First-principles data

| formula | space group | system | theory | remark | result |
|---|---|---|---|---|---|
| Ru(Me-amd)(CO)2 adsorbed on Ru(0001) | - | Me-amd: N,N'-dimethylacetamidinate | rev-vdW-DF2 | - | ruthenium–carbon bond length in the adsorbate 1.88 Å; longest C-O bond length in the adsorbate 1.26 Å; ruthenium–oxygen bond length in the adsorbate 2.16 Å |
| aluminium nitride | P63mc | B4 structure, uniaxial strain εzz with z ⊥ (0001), εxx = εyy = 0 | DFT-r2SCAN | on a coarse k-mesh that may miss the band edges | bandgap at the r2SCAN peak stress 3.16 eV |
| adlayer of TiCp on Si-terminated C54-TiSi2(111) | - | surface cell area 1.36 nm² | r2SCAN+rVV10//rev-vdW-DF2 | not checked against measurements; lies above a mixture of thinner and denser layers in rev-vdW-DF2 | E_form per adsorbate (mean, 3.7 nm⁻², reference states Ti(s), CH4(g), H2(g)) 4.32 eV |
| (101) surface of α-cristobalite SiO2 with a single-silanol density of 4.9 nm⁻² | - | C atom (bonded to 3 H and Al; C-Al 1.99 Å; one of 2 alike) of intact adsorbed AlMe3, coverage = 0.61/nm2 | r2SCAN on r2SCAN+rVV10 geometries | - | Bader effective charge of carbon in the ground state -0.58 e; C Bader charge (core-hole state, incl. hole charge) -1.32 e; Bader electrons gained by the adsorbate upon core-hole creation (overestimates the charge transfer) 0.07 |
| gaseous TiBr4 | - | name: titanium tetrabromide | CCSD(T)//ωB97X-D3(BJ) | not checked against measurements | IE_ad 10.38 eV |
| diamond-cubic germanium | - | vacancy, at the measured lattice, charge -3, spin 1/2, about C1 symmetry, nucleus: Ge with 3 Ge at 2.49 to 2.53 Å, with the most spin | DFT-HSE06 | probably depends on the cell's size; sensitive to the k-mesh | N↑ − N↓ in the atom's Voronoi cell 0.180 electrons; atomic s spin population ρs (PAW sphere) 0.049 electrons; PAW-sphere p spin population of the atom 0.071 electrons |
| monoclinic zirconium(IV) oxide | - | hydrogen–aluminum defect pair (H_i–Al_Zr), charge 0, atom: O with 3 Zr at 2.06 to 2.13 Å, 2.9 Å from the defect | PBEsol ΔSCF on r2SCAN geometries | such values missed their lab check | ΔEB(O 1s) relative to the same site in the perfect lattice -0.54 eV; O 1s BE shift referenced to the mean over O sites in the pristine host -0.32 eV |
| copper dialuminide | I4/mcm | N bound to the Al vacancy, N 4-fold coordinated to Al, vacancy creation included, N from NH3 precursor giving off H2, Al removed to its elemental phase | DFT-r2SCAN | not checked against measurements | dissolution energy neglecting zero-point vibrations 0.63 eV; heat of solution with zero-point correction 0.22 eV |
| hexagonal boron nitride | - | tantalum substituting for boron | r2SCAN+rVV10 with HSE06 band edges | - | zero-phonon line (ZPL) for hole capture at q = 0 3.07 eV; lattice relaxation energy for hole capture by the 0 charge state 0.55 eV; mean energy of the phonons coupled to hole capture by a centre of charge 0 108 meV; lower bound on the electron–phonon coupling strength (Huang–Rhys S) for hole capture at defect charge 0 5.1; classical nonradiative hole-trapping barrier (defect charge 0 before capture) 2.92 eV; PL FWHM (300 K, hole capture, initial charge 0) 0.58 eV |
| the gas-phase dissociative electron attachment e⁻ + Si(CF3) → Si⁻ + CF3 | - | - | r2SCAN-D4//ωB97X-D3(BJ) | not checked against measurements | thermodynamic threshold (T = 0 K) 1.13 eV |
| gaseous SiF3(dmp) | - | name: (3-dimethylaminopropyl)trifluorosilane | binary-encounter-Bethe (BEB) theory on Hartree-Fock orbitals with an ωB97M-V threshold | not checked against measurements | maximum of the total ionization cross section σ_ion(E) for electron collisions 18.9 Å²; position of the maximum in the electron ionisation cross-section 90 eV |
| gas-phase fragmentation of Nb(SH) into atomic niobium and SH | - | - | CCSD(T)//ωB97X-D3(BJ) | not checked against measurements | bond dissociation energy D_0 3.57 eV |
| wurtzite-phase AlN(0001) layer between two platinum (111) contacts held at the same potential | - | 12 cation layers thick, fcc Pt strained to match the film, abrupt interfaces, single domain | r2SCAN+rVV10 | not checked against measurements; an electrode reconstructed | through-thickness electric field in the film (positive along P, negative against it) -0.2 MV/cm |
| the gas-phase reaction Sc(MeCp)3 + H2O → Sc(MeCp)2(OH) + MeCpH | - | - | transition-state theory on PBE0-D3(BJ) | not checked against measurements; the reactants first form a complex; the barrier from the reactants' complex may be much higher | log10 of the rate per molecule in s⁻¹ at a co-reactant partial pressure of 100 Pa and 200 °C 5.2; log10 of the rate per molecule in s⁻¹ at a co-reactant partial pressure of 100 Pa and 300 °C 4.7; log10 of the rate per molecule in s⁻¹ at a co-reactant partial pressure of 100 Pa and 400 °C 4.4 |
| intermediate in the aqueous oxidation of the Si-H bond of Si-H on the dimer of a nine-atom cage cut from Si(100) and capped with H (a cluster model of silicon) by HO2⁻ | - | 3 further explicit waters, etchant at 1 mol/L, multistep oxidation; at this point: adduct | ωB97M-V/SMD//B3LYP-D4 | - | Wiberg bond index of the Si–H bond to the leaving group 0.89; IAO atomic charge at the Si centre 0.41 e; IAO charge q(H) of the leaving atom -0.15 e; WBI(Si–O, new bond) 0.38 |
| (100) face of bare copper | - | ordered monolayer of the carboxylic acid C5H10O2 (R-COOH → RCOO* + ½ H2, R = butyl), 2-molecule cell, 4.51 molecules/nm² | optB88-vdW on rev-vdW-DF2 geometries | not checked against measurements; noisy by about 0.05 eV | work function of the unfunctionalized surface 4.83 eV |
| HfSiO4 | I41/amd | Al on Si's site | r2SCAN with HSE06 band edges + a polaron self-interaction correction | such peaks were too low in GaN; this method missed its lab check on levels | peak photon energy emitted if electron capture by the 0 charge state is radiative 4.84 eV |
| the first transition state in the aqueous cleavage of the Si-N bond of Si(OH)3-NHSiH3 (a cluster model of silicon nitride) by water (helped by H2SO4) | - | 3 further explicit waters, etchant at 1 mol/L, its parts already together, associative path; at this point: Si-O forms | B3LYP-D4/C-PCM | - | distance between the central Si and the leaving N 1.873 Å; magnitude of the unstable-mode frequency 134 cm^-1; length of the partially formed Si-O bond 2.328 Å; angle between the forming bond and the leaving-group bond 178 degrees |
| free-standing HfO2 slab (parent phase: monoclinic P21/c, orientation: (010), cation layers: 6) | - | adsorbate density 1 NH3/26 Å² on each face | one-shot HSE06 on r2SCAN+rVV10 orbitals and geometries | this method missed its lab check; sensitive to the arrangement of H; the k-mesh can miss a band edge | depth of the bulk valence band maximum below the average of the two surface vacuum levels 7.39 eV |
| gaseous MoBr4 | - | - | PBE0-D3(BJ) | - | Mo-Br bond length (central atom to ligand) 2.370 Å; intrinsic atomic orbital (IAO) charge of the central Mo atom 0.96 e; Bader charge of the central Mo atom 1.61 e |
| elemental rhodium | Fm-3m | free-standing (111) nanofilm (thickness 1.1 nm), decomposed using atomic-sphere projections, conduction along [10-1] at 300 K, film of 5 atomic planes | DFT-r2SCAN | magnetic here, unlike the bulk, perhaps spuriously; functionals differ widely on its moments | layer-resolved ballistic conductance fraction (layer 1 from the top) 21.5 %; layer-resolved ballistic conductance fraction (layer 2 from the top) 19.8 %; layer-resolved ballistic conductance fraction (layer 3 from the top) 17.3 % |
| decomposition of adsorbed Ti(CH3C(CH2)CH3)(CH3)Cl2 into adsorbed Ti(CH3)Cl2 and adsorbed CH3C(CH2)CH3 on the Al-terminated (110) surface of Al3Ti | - | - | harmonic transition-state theory on r2SCAN+rVV10//rev-vdW-DF2 | the same calculation in rev-vdW-DF2 missed its lab check on barriers; may include the slab's own magnetism; the saddle is mainly another motion than the bond's breaking | log₁₀(k_−1/s⁻¹), reverse step, per site with θ = 1 for each reacting adsorbate, T = 300 °C 4.3 |
| aqueous equilibrium [HfF6]²⁻ + F⁻ ⇌ [HfF7]³⁻ | - | - | LC-ωPBE-D3(BJ)/SMD//B3LYP-D4 with no outer waters | the same calculation in ωB97M-V/SMD missed its lab check; the method's mean absolute error on like measurements is 8.8 log units | decadic logarithm of the complexation constant at 25 °C -4.7 |
| CoSi2(111) (bare, Si-Co-Si termination) | - | O atom (bonded to C and Si, and to Si of the surface) of intact adsorbed SiMe3(OMe), coverage = 0.91/nm2 | PBEsol ΔSCF on r2SCAN+rVV10 geometries | its lab check passed, but had no case like this | O 1s core-level binding energy (CLBE, Fermi-level reference, aligned to one measured peak) 533.18 eV |
| diamond cubic Si | Fd-3m | Mn on Si's site, net spin 2 μB at charge +1 and 3 μB at charge 0 | DFT-HSE06 | may be a broken-symmetry spin state; such energies were too low in their lab check | photon energy of vertical emission on electron capture at charge +1, if radiative 0.77 eV; vertical electron photoionization energy of the defect in charge state 0 0.98 eV; vertical emission energy for radiative hole capture at charge state 0 0.16 eV; E_opt (vertical), hole photoionization to the valence band from charge +1 0.37 eV |
| freestanding corundum-type Al2O3 (α phase, R-3c) nanosheet with (10-10) faces and a thickness of 12 cation layers | - | each surface loses 3 O per 62 Å² cell and gains 2 F per O lost, hkl referred to a 4.8 × 4.8 × 13.0 Å cell | r2SCAN+rVV10 | not checked against measurements | effective co-ordination number of cation layer 1, counting inwards from each face and averaging the two 4.7; effective co-ordination number of cation layer 2, counting inwards from each face and averaging the two 5.3; effective co-ordination number of cation layer 3, counting inwards from each face and averaging the two 5.8; effective co-ordination number of cation layer 4, counting inwards from each face and averaging the two 5.8; effective co-ordination number of cation layer 5, counting inwards from each face and averaging the two 5.8; effective co-ordination number of cation layer 6, counting inwards from each face and averaging the two 5.8 |
| amorphous indium gallium zinc oxide with an atomic ratio of In:Ga:Zn = 4:1:1 | - | In atom (bonded to 5 O; to 6 O without the defect; 2.82 Å from the defect) at interstitial H (charge +1; as a hydroxyl; nearest metals In at 2.6 Å, Zn at 2.6 Å, In at 2.7 Å, In at 2.8 Å and Ga at 3.2 Å) | DFT-r2SCAN | not checked against measurements; a learned potential made the glass; without the cell's charged background, about 0.2 eV higher per unit of positive charge; with the core hole its sign may differ | In 1s XPS binding energy shift (initial-state approximation) referenced to the mean of all In sites in the defect-free film 0.40 eV; initial-state In 1s core-level binding energy shift relative to the same atom in the defect-free structure 0.07 eV |
| the second intermediate in the aqueous cleavage of the Si-N bond of Si(NH2)2F-NHSiH3 (a cluster model of silicon nitride) by H3PO4 | - | 1 further explicit water, etchant at 1 mol/L, associative path; at this point: adduct | B3LYP-D4/C-PCM | - | distance between the central Si and the leaving N 1.711 Å; length of the new Si-O bond 1.667 Å; ∠(new bond, bond to LG) 122 degrees |
| iridium(IV) oxide | P42/mnm | iridium diffusion via vacancies, host-atom diffusion | DFT-r2SCAN | not checked against measurements; a lower path may be missing; activation energies built on it missed their lab check | barrier to long-range 3D migration 4.90 eV |
| amorphous WO3 with an OH density of 4.1 nm⁻², as a model of native W oxide | - | inhibitor layer of pyridine (bound by pyridine + H* → C5H6N*), 1.46 nm² supercell | optB88-vdW//r2SCAN+rVV10 | r2SCAN+rVV10 missed its lab check on layers' densities and losses; one more molecule would fit; one patch of a glass that a learned potential made; this layer may not form | areal density at saturation (limit: no sites left, or further molecules bound more than 0.5 eV less strongly than the first) 1.4 molecules per nm² |
| 4H-carborundum | - | gold substituting for silicon, 4H phase, Si h-site, charge q = 0, 3 unpaired spins, defect density 1e20 cm⁻³ | PBEsol (partly with r2SCAN force constants) + T-matrix and Boltzmann transport | the same calculation in r2SCAN missed its lab check; leaves out scattering by the defect's spin or reorientation; from a small supercell, whose images affect the defect strongly | mean inverse phonon lifetime at 2 THz from the defect mass difference alone 5.2 ns⁻¹; mean inverse phonon lifetime at 3 THz from the defect mass difference alone 80 ns⁻¹; mean inverse phonon lifetime at 4 THz from the defect mass difference alone 800 ns⁻¹; mean inverse phonon lifetime at 6 THz from the defect mass difference alone 110 ns⁻¹; mean inverse phonon lifetime at 8 THz from the defect mass difference alone 60 ns⁻¹; mean inverse phonon lifetime at 12 THz from the defect mass difference alone 67 ns⁻¹ |
| D022 VNi3 | I4/mmm | after r2SCAN structural relaxation | PBEsol + Boltzmann transport with a constant mean free path | not checked against measurements | orbital contribution to the transverse MR ratio (3-axis avg., B·λ = 100 T·nm) 0.24 %; orbital contribution to the transverse MR ratio (3-axis avg., B·λ = 1000 T·nm) 13 %; longitudinal orbital MR ratio [ρ(B) − ρ(0)]/ρ(0) at Bℓ = 100 T nm, three-axis mean 0.16 %; longitudinal orbital MR ratio [ρ(B) − ρ(0)]/ρ(0) at Bℓ = 1000 T nm, three-axis mean 11 % |